Simulation summary

NiRhO3 (space group R-3) by r²SCAN+U -> highest magnetic moment on any atom 1.55 Bohr magnetons, magnetization 0.23 T, modulus of the electron spin polarization P(EF) 100 %, energy advantage of parallel spin alignment over the best alternative arrangement 76 meV per magnetic atom
Tm2BeSiO6 (space group P21/c) by PBE -> B0 186 GPa